r²SCAN+rVV10 run on EuHI (P4/nmm) finished: volume per atom = 24.6 Å3/atom
r2SCAN meta-GGA run on TlSnSbO6 (P42nm) finished: conduction-band effective mass = 0.17 mₑ